formula; case; method; remark; result
surface step AlH(N(CH3)3)* → AlH* + N(CH3)3* on the Al/Ru-terminated RuAl(110) surface; -; RPBE//rev-vdW-DF2; this method puts whole depositions too far uphill; reaction energy (each species adsorbed separately) 0.78 eV
non-crystalline Si3N4 with surface concentrations [NH2] = 4.3 nm⁻² and [NH] = 4.3 nm⁻²; etch step (*N)2(*NH)Si(NH2) + HF(g) + HF(g) → (*N)2(*NH)SiF + HF(g) + NH3(g) (HF replacing NH2, with a second HF as the proton's relay), at the Si that starts bonded to N at 1.71, N at 1.71, N at 1.81 and N at 1.85 Å, whose 1.71 Å bond breaks, 1.16 nm² cell; HSE06-D3(BJ)//r2SCAN+rVV10; "not checked against measurements; its edge-sharing tetrahedra may be unusually reactive; one patch of a glass that a learned potential made; one site of one small amorphous model; the surface is metastable, as it has a lower form"; reaction energy (from the separated reactants to the separated products) -0.89 eV
CHCHCHCCHCH* dissociation to CHCHCCHCCH* + H* at the (100) surface of rhodium; -; optB88-vdW//rev-vdW-DF2; not checked against measurements; reaction energy (each species adsorbed separately) -0.15 eV
reaction COH* → CO* + H* on Al-terminated D023-ZrAl3(110); -; rev-vdW-DF2; not checked against measurements; reaction energy (each species adsorbed separately) -0.93 eV
reaction Al(acac)(CH3)* → Al(acac)* + CH3* on Al-terminated NiAl(100); acac: acetylacetonate; r2SCAN+rVV10//rev-vdW-DF2; this method puts whole depositions too far uphill; reaction energy (each species adsorbed separately) 0.63 eV
non-crystalline GeSe2; reaction Ge-Se + HF → Ge-F + H-Se of one molecule with one Ge-Se bond, at one 2.38 Å bond picked as typical, with the attacked Ge bonded to 4 Se, and the leaving Se to 2 Ge at an angle of 80° to the bond; r2SCAN on r2SCAN+rVV10 geometries; "the same calculation in r2SCAN+rVV10 missed its lab check on reaction energies; a learned potential made the glass"; reaction energy (from the free gas and the empty glass, negative if favourable) 0.43 eV
the reaction H2O* + O* → 2 OH* on Si-terminated Mo3Si(110) precovered with 11.8 O per nm²; 1.35 nm² cell; rev-vdW-DF2; "not checked against measurements; the surface itself rearranges; an adsorbed state may be short-lived; the layer has a lower arrangement that the search missed"; reaction energy (each species adsorbed separately) -0.97 eV
clean TiN(100); etch step ClF3(g) → Cl (on 1 Ti) + 3 F (each on 1 Ti) (ClF3 breaking its Cl-F bond), 1.16 nm² cell; rev-vdW-DF2//r2SCAN+rVV10; not checked against measurements; reaction energy (from the separated reactants to the product) -12.47 eV
dissociation of adsorbed CH3CH(CH3)NCHCH3 into CH3CH(CH3)NCCH3* and H* on Al-terminated Ni2Al3(10-11); -; optB88-vdW//rev-vdW-DF2; not checked against measurements; reaction energy (each species adsorbed separately) -0.01 eV
decomposition of SiH2Cl* to SiH2* and Cl* on the Sc/Si-terminated (010) surface of ScSi indexed with c < a < b; -; rev-vdW-DF2; not checked against measurements; reaction energy (each species adsorbed separately) -1.11 eV
the reaction CH3NC* → CH2NC* + H* on Si/Ti-terminated C54-TiSi2(131) (axes a < b < c); -; optB88-vdW//rev-vdW-DF2; not checked against measurements; reaction energy (each species adsorbed separately) 0.49 eV
elementary step HCHO* → HCO* + H* on Cl-covered Ru(0001) with 5.9 preadsorbed Cl atoms per nm²; 1.02 nm² cell; rev-vdW-DF2; not checked against measurements; reaction energy (each species adsorbed separately) -0.56 eV
transfer of one hydrogen atom from CH3CH2OH* to the surface, leaving CH2CH2OH*, on Mo(110) initially covered with 2.3 EtCp groups/nm²; 1.75 nm² cell; rev-vdW-DF2; not checked against measurements; reaction energy (each species adsorbed separately) -0.18 eV
clean tungsten (110) surface; "reaction Co(C5H5)(CO)* → Co(C5H5)* + CO* (further dissociation; following CoCp(CO)2 → Co(C5H5)(CO)* + CO*; the grafted Co is bonded to four W of the surface), 1.13 nm² cell"; rev-vdW-DF2//r2SCAN+rVV10; "not checked against measurements; its electronic state is in doubt"; "reaction energy 0.45 eV; reaction energy (to the product, at the best site found) 0.03 eV"
the reaction CHCCHC* → CCHCC* + H* on Al/Cu-terminated θ-CuAl2(101); -; RPBE//rev-vdW-DF2; not checked against measurements; reaction energy (each species adsorbed separately) 0.48 eV
hydroxylated α-Al2O3(0001) surface (15.3 bridging OH nm⁻²); reaction O-H* + AlBr3 → O-AlBr2* + HBr (first ligand exchange), 1.37 nm² cell; RPBE//r2SCAN+rVV10; not checked against measurements; reaction energy (from the separated reactants to the separated products, at the best site found) -0.82 eV